formula; space group; case; functional; result
magnesium zinc oxide MgZnO2; No. 26; magnesium-site tantalum (Ta_Mg), alloy with ordered site occupancies; r2SCAN; Bader charge of the Ta atom in charge state +3 2.86 e
Al8SbAs7; No. 216; aluminum-site tantalum (Ta_Al), ordered alloy, 16e site, 4 As neighbours at a mean 2.48 Å; r2SCAN; "Bader charge of the Ta atom in charge state +2 1.61 e; Bader charge of the Ta atom in charge state +1 1.48 e; Bader charge of the Ta atom in charge state 0 1.30 e"